Calculated properties

Crystal & Symmetry & Case & Functional & ⟨ε_⊥⟩ [%] \\
\hline
LiTaO3 & R-3c & -0.75% uniaxial strain along [1-100] & GGA-PBEsol & 0.177 \\
glaserite-type K3NaSe2O8 & - & +1.5% uniaxial strain along [1-100] & r²SCAN & -0.316 \\